First-principles data

According to RPBE//r2SCAN+rVV10, the etch step (*O)3Si(CH3) + HF(g) + HF(g) → (*O)2SiF(CH3) + *OH + HF(g) (HF breaking the Si-O back bond, with a second HF as the proton's relay) on amorphous SiO2 with 4.1 Si-CH3 per nm² (at the Si that starts bonded to O at 1.62, O at 1.64, O at 1.67 and C at 1.85 Å, whose 1.62 Å bond breaks, 1.45 nm² cell) (remark: not checked against measurements; one patch of a glass that a learned potential made; one site of one small amorphous model) has a co-adsorption energy of both molecules before reaction (negative if bound) of -0.42 eV and a reaction energy (from the separated reactants to the separated products, at the best site found) of -2.03 eV.